r2SCAN+rVV10 predicts that the reaction N-H* + SiMe3(NMe2) → N-SiMe3* + HNMe2 (first ligand exchange) on β-Si3N4(0001) surface with 6.0 NH2/nm² and 6.0 NH/nm² (periodic surface cell, 1.50 nm²) (remark: this method missed its lab check on barriers) has a forward reaction barrier from the adsorbed state of 1.60 eV, a transition-state energy relative to the separated reactants of 1.08 eV, a backward barrier from the adsorbed products of 1.80 eV and an effective energy barrier including the desorption step (largest climb from any state to any later state) of 1.60 eV. r2SCAN+rVV10 predicts that the reaction Cl* + SiMe3* → SiMe3Cl (ligand's removal by a reducing agent's fragment; following SiMe3Cl → SiMe3* + Cl*; the grafted Si is bonded to three Ru of the surface) on bare Ru(0001) (1.01 nm² cell) (remark: not checked against measurements; a higher saddle may lie on the way; a lower path may exist) has a barrier height of 2.08 eV, a backward barrier from the adsorbed products of 0.62 eV and an effective energy barrier including the desorption step (largest climb from any state to any later state) of 2.32 eV. HSE06-D3(BJ)//r2SCAN+rVV10 gives the reaction O-TaCl4* + H → O-TaCl3* + HCl (ligand's removal by a hydrogen atom; following O-H* + TaCl5 → O-TaCl4* + HCl; the grafted Ta is bonded to one O and one OH of the surface) on (101) surface of α-cristobalite SiO2 with 4.9 Q³ silanols per nm² (slab area 1.63 nm² per cell) (remark: not checked against measurements) a barrier height ΔE‡ referenced to the adsorbed reactant state of 0.15 eV, a transition-state energy relative to the separated reactants of 0.12 eV, a backward activation energy from the adsorbed product complex of 1.09 eV and an overall Ea (max. rise from any state to a later state, incl. desorption) of 0.15 eV. r2SCAN+rVV10 predicts that the reaction SiH4(g) → SiH3* + H* (dissociative adsorption) at the two atoms of one dimer (bare Si and bare Si) on clean strained Si(001)-(2×1), ε∥ = −3.0% (periodic surface cell, 2.22 nm²) (remark: this method missed its lab check on barriers) has a forward reaction barrier from the adsorbed state of 0.30 eV, a transition-state energy relative to the separated reactants of -0.12 eV and a reverse reaction barrier of 2.09 eV. ωB97M-V//r2SCAN+rVV10 gives the reaction O-H* + Hf(OtBu)4 → O-Hf(OtBu)3* + tBuOH (Hf(OtBu)4 = tetrakis(tert-butoxo)hafnium) at a full inhibitor layer of aniline (bound by aniline + OH* → C6H6N* + H2O; 4.2 per nm²) on amorphous HfO2 film surface with an areal OH density of 6.7/nm² (simulation cell cross-section 1.19 nm²) (remark: not checked against measurements; a surface atom is drawn up, over an unknown barrier; an unconfirmed saddle; crowded by its periodic images; one patch of a glass that a learned potential made) a transition-state energy relative to the adsorbed state of 2.37 eV. rev-vdW-DF2//r2SCAN+rVV10 gives the reaction N2(g) → N2* (addition to dangling bonds; one N atom bonds to each site) at two neighbouring atoms of a step's edge (bare Si and bare Si) on otherwise H-covered 4H-SiC(000-1) with bilayer steps (2.62 nm² cell) (remark: r2SCAN+rVV10 missed its lab check on barriers; a spin crossing wasn't calculated; its electronic state is in doubt) a forward reaction barrier from the adsorbed state of 0.13 eV, a reverse reaction barrier of 0.66 eV and an overall kinetic barrier (largest cumulative energy climb between any state and a later one) of 0.13 eV. rev-vdW-DF2//r2SCAN+rVV10 gives the reaction O-H* + MgCp2 → O-Mg(C5H5)* + CpH (first ligand exchange) on hydroxylated MgO (111) surface carrying 13.1 bridging OH per square nanometre (periodic surface cell, 0.91 nm²) (remark: r2SCAN+rVV10 missed its lab check on barriers; a higher saddle may lie on the way; crowded by its periodic images) a forward reaction barrier from the adsorbed state of 0.82 eV, a transition-state energy relative to the separated reactants of -0.62 eV, a backward barrier from the adsorbed products of 0.55 eV and an effective energy barrier including the desorption step (largest climb from any state to any later state) of 0.82 eV. rev-vdW-DF2//r2SCAN+rVV10 gives the reaction WF6 → WF5* + F* on amorphous Al2O3 with 7.2 OH per nm² (1.11 nm² cell) (remark: r2SCAN+rVV10 missed its lab check on barriers; a higher saddle may lie on the way; includes a surface proton's move; one patch of a glass that a learned potential made; other bonds change too; the saddle may be that of another motion; the slab has a lower form) a transition-state energy relative to the adsorbed state of 0.32 eV. rev-vdW-DF2//r2SCAN+rVV10 predicts that the reaction SiH3* + H* → SiH2* + H2(g) (elimination from an adsorbed fragment; the group's H leaves with the other site's H, and its Si atom bonds to that site) at neighbouring atoms of two dimers in one row (Ge-SiH3 and Ge-H) on otherwise H-terminated Si(001)-(2×1) (periodic surface cell, 2.36 nm²) (remark: not checked against measurements) has a barrier height of 2.34 eV and a backward barrier from the adsorbed products of 1.50 eV. RPBE//r2SCAN+rVV10 predicts that the reaction CH3* + H* → CH4(g) (recombinative desorption) at two neighbouring top atoms (Ga-CH3 and Ga-H) on otherwise H-terminated GaN(0001) with one Sc atom substituted at the nearest equivalent top-layer site not bonded to the reaction site (H on 3 of every 4 surface atoms, 1.05 nm² slab cell) (remark: r2SCAN+rVV10 missed its lab check on barriers; the surface rearranged as it relaxed) has a barrier height of 3.36 eV and a backward barrier from the adsorbed products of 0.70 eV. optB88-vdW//r2SCAN+rVV10 gives the reaction Hthd → thd* + H* (by O-H scission; Hthd = 2,2,6,6-tetramethyl-3,5-heptanedione (enol)) on bare W(110) (1.48 nm² cell) (remark: r2SCAN+rVV10 missed its lab check on barriers) a transition-state energy relative to the adsorbed state of 0.93 eV and a transition-state energy relative to the separated reactants of -1.71 eV. r2SCAN+rVV10 predicts that the etch step *NbF2 + *F → NbF3(g) (the Nb is an adatom, and takes F from the terrace) on F-covered Nb(110) (7.3 F atoms per nm² on the terrace) (1.23 nm^2 surface supercell) (remark: not checked against measurements) has an activation energy barrier of 0.76 eV and a backward barrier from the adsorbed product state of 0.04 eV. HSE06-D3(BJ)//r2SCAN+rVV10 predicts that the reaction O-H* + Ru(chd)(CO)3 → O-Ru(CO)3(chd·H)* (Ru(chd)(CO)3 = tricarbonyl(1,3-cyclohexadiene)ruthenium) on amorphous Ta2O5 film surface with an areal OH density of 4.7/nm² (simulation cell cross-section 1.27 nm²) (remark: r2SCAN+rVV10 missed its lab check on barriers; one patch of a glass that a learned potential made; the slab has a lower form) has a transition-state energy relative to the adsorbed state of 1.45 eV and a transition-state energy relative to the separated reactants of 0.16 eV. HSE06-D3(BJ)//r2SCAN+rVV10 with a ωB97M-V cluster correction gives the etch step (*Ge)2(*GeH)GeF + H2O(g) → (*Ge)2GeF(OH) + *GeH2 (H2O breaking the Ge-Ge dimer bond) on germanium (100) surface in the 2×1 reconstruction with one hydrogen atom at each end of every dimer (supercell cross-section 1.28 nm²) (remark: r2SCAN+rVV10 missed its lab check on barriers) a ΔE‡ relative to the adsorbed reactants of 1.14 eV, a transition-state energy relative to the separated reactants of 0.79 eV and an activation energy of the reverse reaction of 1.10 eV. rev-vdW-DF2//r2SCAN+rVV10 predicts that the reaction GeH4(g) + H* → GeH3* + H2(g) (exchange with a surface group; the molecule's H atom bonds to the surface group's H atom, and the rest of the molecule stays on the surface) at a surface N adatom on H-terminated GaN(0001)-(2×2) with N adatoms (periodic surface cell, 1.05 nm²) (remark: not checked against measurements) has a forward reaction barrier from the adsorbed state of 1.74 eV, a transition-state energy relative to the separated reactants of 1.53 eV, a reverse activation energy from an intermediate of 2.43 eV and an effective energy barrier including the desorption step (largest climb from any state to any later state) of 1.74 eV. RPBE//r2SCAN+rVV10 gives the reaction PhPO3H2 → C6H6O3P* + H* (by O-H scission; PhPO3H2 = phenylphosphonic acid) on Cu (111), bare (simulation cell cross-section 0.88 nm²) (remark: r2SCAN+rVV10 missed its lab check on barriers) a transition-state energy relative to the adsorbed state of 0.77 eV and a transition-state energy relative to the separated reactants of 1.25 eV.